First-principles data

Mo diffusion along the Σ11 (113)[1-10] symmetric tilt grain boundary in fcc Rh by DFT (r2SCAN) (remark: this method missed its lab check) → E$_{a}$ along [1$\bar{1}$0], with any defect formation energy included 2.50 eV, E$_{a}$ along [33$\bar{2}$], with any defect formation energy included 3.43 eV, change in diffusion activation energy from bulk to boundary (direction of lowest activation energy) -1.44 eV, Q$_{gb}$ − Q$_{v}$ + E$_{seg}$ (minimum over directions, E$_{seg}$ < 0 for segregation) -1.45 eV